Computed values

Within TASK, the C interstitial near the SiO2/4H-SiC(11-20) interface (1.3 Å into the amorphous SiO2 from interface 2, bonded to 1 C + 1 H + 1 O + 1 Si at charge +2, bonded to 1 O + 2 Si at charge -2) (remark: one site in one model; shallow levels aren't counted; the defect moves or rebonds away from this site) is found to have a stable charge with the Fermi level at the VBM of 4H-SiC of 2 e and a stable charge with the Fermi level at the CBM of 4H-SiC of 0.00 e. Within TASK, V_O with extra H near the Al2O3-on-4H-SiC(0001) interface (0.8 Å inside the amorphous Al2O3 layer from interface 1, which it forms with the Si face ((0001)) of 4H-SiC) (remark: one site in one model; shallow levels aren't counted; includes a wider rearrangement of the stack) is found to have a stable charge with the Fermi level at the VBM of 4H-SiC of 1 e and a stable charge with the Fermi level at the CBM of 4H-SiC of -1 e.